Simulation summary

Crystal & Symmetry & System & Functional & DOS near E$_F$ (about ±0.4 eV) [states/eV per atom] \\
\hline
2H-TaSe$_2$ & P6$_3$/mmc & Cu substituting for Ta, 1 in 8 & TASK & 0.418 \\
Ta2MoAlN2 & P21/m, No. 11 & Ti-on-Ta substitution (site 1 of 2), 1 out of 8 & HSE06 & 0.244 \\